DFT results

InGaZnO4 (R3m) with Nb on 25% of the In sites (3.1×10²¹ cm⁻³), crystal with Ga and Zn in separate layers, periodic array of neutral dopants, at the undoped r2SCAN lattice, site symmetry 3m, no spin-orbit coupling
functional: DFT (r2SCAN)
remark: not checked against measurements; another form is close in energy, and other methods may prefer it; dopant states pin the Fermi level, so the carrier count is an estimate
mean energy of the minority-spin Nb d level in the conduction band (above the valence band edge): 4.65 eV
bottom of the minority-spin Nb d level in the conduction band (above the valence band edge): 4.04 eV
top of the minority-spin Nb d level in the conduction band (above the valence band edge): 5.47 eV
degree of filling of the minority-spin niobium d impurity level lying in the conduction band: 0.0 %
share on Nb of the minority-spin Nb d level in the conduction band: 60 %

InGaZnO4 (R3m) with Nb on 25% of the Ga sites (3.1×10²¹ cm⁻³), crystal with Ga and Zn in separate layers, periodic array of neutral dopants, at the undoped r2SCAN lattice, site symmetry m, no spin-orbit coupling
functional: LAK on r2SCAN geometries
remark: not checked against measurements; another form is close in energy, and other methods may prefer it; dopant states pin the Fermi level, so the carrier count is an estimate
mean energy of the minority-spin Nb d level in the conduction band (above the valence band edge): 4.92 eV
bottom of the minority-spin Nb d level in the conduction band (above the valence band edge): 4.29 eV
top of the minority-spin Nb d level in the conduction band (above the valence band edge): 5.58 eV
degree of filling of the minority-spin niobium d impurity level lying in the conduction band: 0.0 %
share on Nb of the minority-spin Nb d level in the conduction band: 64 %